AlBN2 in R3m, (0001) in-plane biaxial strain of +2% by GW (G0W0 from PBE) -> calculated bandgap 4.68 eV